Simulation summary

HSE run on Ge2TeSe (Pmc21), +2.4% biaxial strain in the (001) plane finished: theoretical band-gap energy = 1.10 eV
GW (G0W0@PBEsol) run on In2GaAlO6 (R3), +2% uniaxial strain along [0001] finished: theoretical band-gap energy = 3.76 eV
GGA-PBE run on orthorhombic InAlAsSb (Pmm2, orthorhombic), +2.4% biaxial strain in the (001) plane (remark: doubtful: the gap is so narrow that the bands may be crossed or inverted) finished: theoretical band-gap energy = 0.12 eV
GGA-PBE run on monoclinic RuCoSn2 (P2_1, monoclinic) finished: theoretical band-gap energy = 0.00 eV